compound & space group & case & functional & remark & defect formation energy [eV] \\
\hline
Ba$_{4}$PbSn$_{3}$O$_{12}$ & Im-3m & neutral interstitial Li atom ($\mathrm{Li_{i}}$), 40-atom supercell, elemental reference states & DFT (PBEsol) & - & -0.50 \\
YPd$_{4}$P$_{2}$ & P4$_{2}$/mnm & neutral Y interstitial ($\mathrm{Y_{i}}$), 28-atom supercell, elemental reference states & DFT (r2SCAN) & doubtful: the cell, or its vacuum, may be too small for this result & 3.54 \\
Sr2Zn3Al4Si & P-4m2 & neutral Si interstitial, 30-atom cell, from the pure elements & PET-MAD-S 1.6 (machine-learned potential) & - & 2.78 \\
Ba$_{2}$Au$_{3}$Sn$_{4}$Ge & P-4m2 & neutral vacant Sn site (VSn) (site 2 of 3), 30-atom supercell, elemental reference states & SevenNet-0 (machine-learned potential) & - & 0.78 \\
TaMo2ReSe8 & Pmm2 & neutral Mo vacancy (site 1 of 2), 24-atom cell, from the pure elements & rVV10 & - & 3.39 \\
Sc$_{3}$Si$_{2}$ & P4/mbm & neutral vacant Si site (VSi), scandium-rich, 30 atoms/cell & BEEF-vdW & doubtful: it includes the strain energy of another functional's geometry & 0.69 \\
SrScPO & Pmc2$_{1}$ & neutral O interstitial ($\mathrm{O_{i}}$), 32-atom supercell, elemental reference states & hybrid DFT (HSE06) & doubtful: it includes the strain energy of another functional's geometry & -2.62 \\
Au8Ag3Ga2 & Cmmm & neutral Ga-on-Au antisite (9-fold site), 26-atom cell, from the pure elements & SG4 & doubtful: it includes the strain energy of another functional's geometry & 0.00 \\
BaCaMg & I4mm & neutral vacant Ba site (VBa), 27-atom supercell, elemental reference states & DFT (PBEsol) & - & 1.45 \\
TiRuAl$_{2}$ & F-43m & neutral Ti-on-Ru antisite defect (TiRu), 32-atom supercell, elemental reference states & hybrid DFT (HSE06) & doubtful: it includes the strain energy of another functional's geometry & 2.82 \\
La$_{2}$Pd$_{3}$AuSb$_{4}$ & P-4m2 & neutral Au-on-La antisite defect (AuLa), 30-atom supercell, elemental reference states & rMS-RPBEl & doubtful: it includes the strain energy of another functional's geometry & 4.44 \\
HgB$_{2}$SnO$_{6}$ & R-3 & neutral vacant B site (VB), 40-atom supercell, elemental reference states & MACE-MPA-0 (machine-learned potential) & - & 9.52 \\